Crystal  Symmetry  Case  Functional  Remark  Substitution energy E_sub [eV]
3R-InSe  -  S_{Se} (site 1 of 2), 1 out of 14  LDA  doubtful: it includes the strain energy of another functional's geometry  -0.26
GaInCu2O4  P-3m1  Mg_{Ga}, 1 out of 4  SevenNet-0 (machine-learned potential)  -  -1.60
zincblende SnGe  -  B_{Sn}, 1 out of 16  PBEsol  -  1.17
NbLaBa2O6  C2/m  Cl_{O} (3-fold site), 1 out of 18  PBEsol  -  3.14
MoWS2Se2  P-6m2  Nb_{Mo}, 1 out of 4  PBE+D3(BJ)  -  -0.81
MoSSe  P-6m2  Bi substituting for Mo (next to 6 S), 1 in 8  r²SCAN+rVV10  doubtful: it includes the strain energy of another functional's geometry  5.52
Sc2Sr2CAs2  P-6m2  P_{C}, 1 out of 4  r²SCAN  -  -3.46
MnSe  C2/m  Sb_{Se}, +2% (11-20) epitaxial strain, dopant fraction 1/18  r²SCAN  doubtful: it includes the strain energy of another functional's geometry  2.88